Calculated properties

Task: estimate the HSE12s result for the (11-20) facet of BeZn4S3Te2 (#160) (5.9 Å slab).
Answer: computed band gap 2.50 eV

Task: estimate the HSE06 result for the (11-20) surface of Mg4ZnSe5 (R3m) (6.2 Å film).
Answer: computed band gap 3.46 eV

Task: estimate the r2SCAN+SOC result for Sc5PtAu4 intermetallic (#123).
Answer: computed band gap 0.00 eV

Task: estimate the PBEsol+DMFT result for the (11-20) surface of NaMgCuF6 (P312) (5.1 Å film).
Answer: computed band gap 4.36 eV